Computed values

Compound; Space group; Case; Theory; Remark; Result
α-Al2O3(0001) (hydroxylated, bridging OH: 15.3 nm⁻²); -; "band of the O-H stretch of hydrogen-bonded OH bonded to two Al (the lower in wavenumber of 2 such; one mode per cell) at the reacting site after the step O-H* + MoOCl4 → O-MoOCl3* + HCl, lateral cell size 1.4 nm²"; r²SCAN+rVV10; "not checked against measurements; the product may have lower forms"; infrared intensity per cell for polarization perpendicular to the surface 78 km/mol
Ga2O3 in the amorphous state; -; O atom (bonded to 3 Ga at 1.86 to 1.90 Å), sample 6, generated by quenching, no defect introduced; HSE06 on r²SCAN geometries; "such values missed their lab check; a learned potential made the glass"; nuclear quadrupole coupling constant C_Q of ¹⁷O 6.48 MHz
vapor-phase conversion of ZrF4 and SiCl3 into ZrF3 and SiCl3F by an abstraction mechanism; -; -; transition-state theory with Eckart tunneling on PW6B95-D3(BJ)//ωB97X-D3(BJ); not checked against measurements; "log10(k∞/cm³ molecule⁻¹ s⁻¹) at 100 °C -17.3; log10(k∞/cm³ molecule⁻¹ s⁻¹) at 200 °C -16.7; log10(k∞/cm³ molecule⁻¹ s⁻¹) at 300 °C -16.3; log10(k∞/cm³ molecule⁻¹ s⁻¹) at 400 °C -16.0"
HfB2; P6/mmm, hexagonal; vacancy-mediated migration of Zn, substitutional on the Hf site, paired with a Hf vacancy, chemical potentials limited by the elemental phases or spontaneous vacancy formation, competing compounds neglected; optB86b-vdW on r²SCAN geometries; "the same calculation in r2SCAN missed its lab check; may not be converged with the cell's size; an upper bound; diffusion in real samples may be far faster"; "activation energy of diffusion with equilibrium vacancies, Hf-rich 9.78 eV; activation energy of diffusion with equilibrium vacancies, B-rich 6.65 eV"
O2 adsorbed on bare Au(111); -; coverage 0.86 per nm², intact; r²SCAN+rVV10; the real surface's reconstruction is left out; "surface deformation energy 0.00 eV; adsorbate deformation energy 0.00 eV; ΔE_int of the deformed adsorbate and slab -0.16 eV; nonlocal dispersion component of E_ads -0.11 eV; change in zero-point energy upon adsorption 0.01 eV; highest normal-mode wavenumber of the adsorbate in the harmonic approximation 1587 cm⁻¹"
amorphous Ga-Zn-O with Ga:Zn = 5:1; -; sample 3, generated by quenching, no defect introduced; LAK ΔSCF on r²SCAN geometries; "such values missed their lab check; a learned potential made the glass"; "change in the average O 1s − Ga 2p binding energy difference relative to crystalline β-Ga2O3 -0.09 eV; change in the site-averaged binding-energy spacing ΔEB(O 1s − Zn 2p) on going from crystalline ZnO to the sample -0.05 eV"
amorphous indium gallium zinc oxide with an atomic ratio of In:Ga:Zn = 1:4:1; -; "O atom (bonded to 1 In and 2 Ga; 3.72 Å from the defect) at interstitial H (charge +1; as a hydroxyl; nearest metals Ga at 2.4 Å, Zn at 2.5 Å, In at 2.6 Å, In at 2.8 Å and Zn at 3.4 Å)"; r2SCAN; "not checked against measurements; a learned potential made the glass; without the cell's charged background, about 0.2 eV higher per unit of positive charge; with the core hole its sign may differ"; "initial-state O 1s binding energy relative to the average for oxygen in the defect-free film -0.17 eV; initial-state O 1s core-level shift (CLS) from the same atom's binding energy in the pristine structure 0.18 eV"
individual palladium atom on otherwise adsorbate-free NiSi(010) (Pnma indexing, smallest lattice constant b); -; -; r²SCAN+rVV10; "this method missed its lab check on barriers; a lower route may have been missed; probably depends on the cell's size; the thin slab distorts; the surface is metastable, as it has a lower form"; surface migration energy by the hopping mechanism, easiest direction 0.578 eV
amorphous indium gallium zinc oxide with an atomic ratio of In:Ga:Zn = 1:3:6; -; "O atom (of a hydroxyl; neighbours Zn at 2.02 Å (which has 4 O), Zn at 2.08 Å (4 O), In at 2.46 Å (5 O); H at 0.989 Å; 0.99 Å from the defect) at interstitial H (charge +1; as a hydroxyl; nearest metals Zn at 2.2 Å, Zn at 2.4 Å, Ga at 2.4 Å, In at 2.7 Å and Zn at 2.8 Å)"; HSE06 ΔSCF on r²SCAN geometries; "a learned potential made the glass; without the cell's charged background, about 0.2 eV higher per unit of positive charge"; O 1s core-level binding energy shift relative to the O average in the defect-free film 1.39 eV
α-quartz SiO2(0001), geminal silanol density 9.7 nm⁻²; -; "band of the Si-O stretch of OH bonded to Si (mixed with the bend of OH bonded to Si; motion of the slab's own bonds; the lower in wavenumber of 2 such; one mode per cell) at the reacting site after the step O-H* + HfCl4 → O-HfCl3* + HCl, lateral cell size 1.4 nm²"; r²SCAN+rVV10; "not checked against measurements; the product may have lower forms; less sure, as it couples to atoms that were held"; infrared intensity per cell for polarization perpendicular to the surface 25 km/mol
Al substituting for Mo at the coincidence interface of tetragonal MoSi2(110) with Ru(0001); -; 1 solute per 1.24 nm², 7:19 surface unit cell match, twist angle 4.2°, Ru strain 1.6% and 1.3%; PBEsol; "the same calculation in r2SCAN missed its lab check; an idealized interface, with no sites tried inside the Ru; a lower structure may exist; a lower, rearranged form isn't counted; the conductor would break within itself first"; Rice-Wang strengthening energy per solute atom (positive = strengthening, negative = embrittling), solute remaining on the MoSi2 surface -1.00 eV
otherwise clean Si0.5Ge0.5(001)-(2×1) coherently strained to Si (−2.0% strain); -; "reaction SbH* → Sb* + H* (decomposition of an adsorbed fragment; the group's H moves to a surface Si atom that is two bonds from its site) bridging the two atoms of one dimer (Si and Si), 2.36 nm² slab cell"; r²SCAN+rVV10; "not checked against measurements; one random arrangement of the alloy"; "energy change of the reaction -0.24 eV; E_rxn to the product, at the best site located -0.38 eV"
amorphous In-Zn oxide (In:Zn = 1:5); -; "Zn atom (bonded to 4 O; 3.12 Å from the defect) at interstitial H (charge -1; as a hydroxyl; nearest metals Zn at 2.4 Å, Zn at 2.4 Å, Zn at 2.5 Å, Zn at 2.6 Å and Zn at 2.6 Å)"; r2SCAN; "such values missed their lab check; a learned potential made the glass; it may ionize in a larger cell; metals trap two of the electrons, and in HSE06 such forms are almost never as stable as charge +1; includes a lasting rearrangement of the glass"; "⁶⁷Zn NQCC (C_Q) -13.2 MHz; quadrupole asymmetry parameter η 0.50"
the third transition state in the aqueous cleavage of the Si-N bond of Si(NHSiH3)2F-NHSiH3 (a cluster model of silicon nitride) by acid hydrolysis with H3O⁺; -; "3 further explicit waters, etchant at 1 mol/L, associative path; at this point: H transfer"; ωB97M-V/SMD//B3LYP-D4; -; "Wiberg index of the scissile Si–N bond to the leaving group 0.43; IAO-derived partial atomic charge on the N being displaced -0.93 e"
rutile GeO2; -; Ga_{Ge}-V_{O} complex, charge state 0, total spin 1/2, point group approx. Cs; r²SCAN on HSE06 geometries; this charge is never the stable one; "combined contribution of all gallium atoms to the net spin magnetisation 0.07 electrons; combined contribution of all germanium atoms to the net spin magnetisation 0.48 electrons; combined contribution of all oxygen atoms to the net spin magnetisation 0.44 electrons"
amorphous Al3O3N with one added Ni atom; -; EF at midgap; HSE06 on r²SCAN geometries; "not checked against measurements; a learned potential made the glass"; ground-state charge state 1 e